monoclinic Ca2ZnCdAs2 (P2/m, #10) | HSE06 hybrid DFT | mean separation ⟨d⟩ between arsenic and its 7 closest neighbors 2.876 Å